First-principles data

formula & system & theory & remark & Mo 3d5/2 binding energy (referenced to the Fermi level, calibrated to one measured line) [eV] & Mo 3d5/2 core-level shift with respect to the substrate line [eV] & Mo 3d5/2 XPS shift due to initial-state effects, measured from the substrate's own peak [eV] & ΔBE_final(Mo 3d5/2) vs. substrate peak [eV] \\
\hline
clean (110) surface of molybdenum & surface Mo atom (bonded to H and 10 Mo, and to Al of the adsorbate; 0.1 Å above the adsorbate-free surface's top heavy atom; one of 3 alike) beside reacted AlH3(NMe3) (split into C3H11AlN (on Mo) and H (on Mo)), θ = 0.89 nm⁻² & r2SCAN ΔSCF on r2SCAN+rVV10 geometries & its lab check passed, but had no case like this; other products may be lower & 227.63 & -0.26 & -0.22 & -0.04 \\